DFT results

At the PET-OMat-S (machine-learned potential) level, the (010) BaPb$_{4}$Se$_{5}$ surface (space group Immm) (9.3 Å slab) shows a surface energy of 0.21 J m⁻². At the PET-OMat-S (machine-learned potential) level, a neutral Co$_{i}$ center in La$_{2}$CoCuC (space group P4/mmm) (30-atom supercell, elemental reference states) shows an E$_{f}$ of 0.82 eV. According to HSE06, an As$_{P}$ center (site 2 of 2) in alpha-phosphorus(V) nitride (space group C2/c) (16.7% As-doped) has a theoretical maximum gap around the Fermi energy of 5.127 eV and a theoretical gap between the highest occupied and lowest unoccupied levels of 5.127 eV. In the lab, P3N5 (amorphous) shows an optical gap of 5.1 eV (film, approximate value). At the PBEsol level, the (10-10) Ca$_{2}$RhIn$_{3}$ surface (space group P6$_{3}$/mmc) (5.1 Å slab) shows a surface energy of 0.83 J m⁻². At the r²SCAN level, a neutral Ti$_{Ta}$ center (site 1 of 2) in Ti$_{4}$Ta$_{3}$NbC$_{8}$ (space group P-1) (32-atom supercell) shows a DOS within ~0.4 eV of E$_{F}$ of 0.278 states/eV per atom. At the HSE06 level, HfRuPtSi$_{2}$ (space group I-4m2) shows a DOS within ~0.2 eV of E$_{F}$ of 0.289 states/eV per atom. According to PBEsol, a neutral Sn$_{Se}$ center (3-fold site) in Cr$_{4}$SnSe$_{8}$ (space group F-43m) (26-atom supercell, elemental reference states) has an E$_{f}$ of 2.24 eV. At the PBEsol level, the (11-20) FeCo$_{2}$Ni surface (space group R3m) (3.7 Å slab) shows a magnetization M of 1.79 μ_B/atom. At the rVV10 level, a neutral S vacancy in LaCu2Bi2S2O4 (space group I4/mmm) (33-atom cell) shows a DOS within ~0.4 eV of E$_{F}$ of 0.258 states/eV per atom. At the r2SCAN+SOC level, In$_{12}$GaSn$_{3}$ (space group P4/mmm) (remark: doubtful) shows a DOS within ~0.4 eV of E$_{F}$ of 0.484 states/eV per atom. According to HSE06, fluorine substituting for oxygen in Sr2ScRuO6 (space group R-3) (on 1 of 18 sublattice sites) (remark: not the ground state) has an energy of substitution of -1.48 eV. According to MACE-MPA-0 (machine-learned potential), YZrGe (space group I4/mmm) has an enthalpy of formation of -0.73 eV per atom. According to SevenNet-0 (machine-learned potential), LuY$_{2}$Fe$_{6}$Co$_{3}$ (space group R-3m) has a G$_{Hill}$ of 34.54 GPa, a Young's modulus E in the Hill approximation of 92.54 GPa, an elastic modulus C$_{11}$ of 132.7 GPa, an elastic modulus C$_{12}$ of 69.40 GPa, an elastic modulus C$_{13}$ of 73.67 GPa and an elastic modulus C$_{33}$ of 173.6 GPa. At the HSE06 level, the (110) surface of VMo3 (space group Fm-3m) (8.7 Å film) (remark: doubtful: it includes the strain energy of another functional's geometry) shows a surface energy of 3.23 J m⁻². At the r²SCAN level, a neutral Vac$_{Zr}$ center in ZrCo$_{4}$Au (space group F-43m) (24-atom supercell, elemental reference states) shows an E$_{f}$ of 3.67 eV. According to SCAN, Sb substituting for Se in Pb2SeTe (space group R3m) (1 in 7) (remark: doubtful) has a M$_{tot}$ per cell of 0.454 Bohr magnetons and a largest atomic spin magnetic moment of 0.063 Bohr magnetons.